{"formula": "amorphous InGaO_x (In/Ga = 3/1)", "case": "In atom (bonded to 4 O; 3.35 Å from the defect) at interstitial H (charge -1; as a hydroxyl; nearest metals In at 2.4 Å, Ga at 2.6 Å, In at 2.6 Å, In at 2.7 Å and In at 2.8 Å)", "xc": "LAK on r2SCAN geometries", "remark": "such values missed their lab check, which had only other elements; a learned potential made the glass; it may ionize in a larger cell; metals trap two of the electrons, and in HSE06 such forms are almost never as stable as charge +1", "indium-115 quadrupolar coupling C_Q [MHz]": 202}
{"formula": "amorphous multicomponent oxide with In, Ga and Zn cations in a mole ratio of 2:1:2", "case": "In atom (with a share of the trapped electrons; neighbours O at 2.15, 2.18, 2.26, 2.28 and 2.41 Å; nearest metal In at 2.98 Å; 2.29 Å from the defect) at an O vacancy holding one H (charge -1; as H on metal; the missing O was bonded to 3 In and 1 Zn; nearest metals In at 1.8 Å, In at 2.2 Å, Zn at 2.2 Å, In at 2.3 Å and Zn at 3.7 Å)", "xc": "HSE06 on r2SCAN geometries", "remark": "such values missed their lab check, which had only other elements; a learned potential made the glass; it may ionize in a larger cell; metals trap two of the electrons, and in HSE06 such forms are almost never as stable as charge +1", "indium-115 quadrupolar coupling C_Q [MHz]": 203, "electric field gradient asymmetry parameter": 0.26}
{"formula": "amorphous multicomponent oxide with In, Ga and Zn cations in a mole ratio of 2:1:1", "case": "In atom (with a share of the trapped electrons; neighbours O at 2.11, 2.16, 2.27 and 2.48 Å; nearest metal In at 2.82 Å; 3.01 Å from the defect) at an O vacancy (charge 0; the missing O was bonded to 2 In, 1 Ga and 1 Zn; nearest metals Ga at 2.2 Å, Zn at 2.2 Å, In at 2.3 Å, In at 2.6 Å and In at 3.0 Å)", "xc": "r2SCAN", "remark": "such values missed their lab check, which had only other elements; a learned potential made the glass; includes a lasting rearrangement of the glass", "indium-115 quadrupolar coupling C_Q [MHz]": -366, "electric field gradient asymmetry parameter": 0.65}
{"formula": "amorphous In-Ga-Zn oxide (In:Ga:Zn = 2:3:1)", "case": "In atom (bonded to 5 O; to 6 O without the defect; 3.99 Å from the defect) at an O vacancy (charge 0; the missing O was bonded to 1 In, 2 Ga and 1 Zn; nearest metals In at 1.6 Å, Ga at 1.7 Å, Ga at 2.3 Å, Zn at 2.8 Å and Ga at 3.4 Å)", "xc": "LAK on r2SCAN geometries", "remark": "such values missed their lab check, which had only other elements; a learned potential made the glass", "indium-115 quadrupolar coupling C_Q [MHz]": -151}